DFT results

PW91 gives D022 VAl$_3$ ((001) biaxial strain, ε = +2%) a Fermi velocity averaged over the Fermi surface of 2.070 10⁵ m/s, an E$_{strain}$ of 11.15 meV per atom and an average in-plane stress (tensile positive) of 5.474 GPa.
DFT (PBEsol) predicts that Si2N2O (space group Cmc21) (at 4 GPa) has a bulk modulus B of 107 GPa.
DFT (PBEsol) gives Nb2TiC3 (space group P-3m1) (on the lattice of Hf2TiC3) an electronic DOS in a window of about ±0.2 eV centered on the Fermi energy of 0.354 states/eV per atom, a ħω_p (directional average) of 5.779 eV, an ab-plane unscreened plasma frequency of 5.708 eV, a free-carrier plasma energy in the c direction of 5.920 eV, a ρ × λ (directional average) of 9.714 10⁻¹⁶ Ω m² and a ρλ figure of merit for basal-plane transport of 9.931 10⁻¹⁶ Ω m².
DFT (PBEsol) gives BN (space group F-43m) (-1% biaxial strain in the (111) plane) a bulk modulus B of 412 GPa. Measurements on unstrained BN (zincblende, F-43m) find a bulk modulus of 382 GPa (angle-dispersive XRD).
DFT (PBEsol) predicts that Ge1 Mg1 N2 (space group P3m1) ((0001) biaxial strain, ε = +0.75%) has an a-axis length of 3.233 Å, a cell parameter along the c axis of 5.355 Å, a crystallographic density D$_x$ of 4.281 g cm⁻³, an average distance from each atom to its closest neighbor of 1.882 Å, a shortest Mg–neighbor distance in the first coordination shell of 1.995 Å and a longest Mg bond length in the first coordination shell of 2.152 Å. Experiment gives unstrained Ge1 Mg1 N2 (Pna21) a density of 4.41 g/cm³ (X-ray density, X-ray powder diffraction).
vdW-DF-cx gives tetragonal YC$_2$ an electronic DOS in a window of about ±0.2 eV centered on the Fermi energy of 0.255 states/eV per atom and a Fermi velocity averaged over the Fermi surface of 9.430 10⁵ m/s.
DFT (PBE) gives Cu3 Sn1 (space group Pm$\bar{3}$m) (in the Pt$_3$Sn lattice) an electronic DOS in a window of about ±0.2 eV centered on the Fermi energy of 0.355 states/eV per atom and a Fermi velocity averaged over the Fermi surface of 9.900 10⁵ m/s.
DFT (PBEsol) predicts that In2 N4 Sc1 Y1 (space group R$\bar{3}$m) has a total (electronic + ionic) dielectric constant of 44.